Q: What does HSE06 give for the (110) surface plane of Ta-Nb-Ru compound Ta2Nb2Ru (space group #139) (4.5 Å thick) (remark: doubtful: it includes the strain energy of another functional's geometry)?
A: The surface energy γ is 2.70 J m⁻².

Q: What does rev-vdW-DF2 give for Sc3Y2SiTe5 (space group #12) (remark: doubtful: it includes the strain energy of another functional's geometry)?
A: The mixing energy relative to Sc5SiTe5 and Y5SiTe5 in the C2/m structure is 25.92 meV/atom.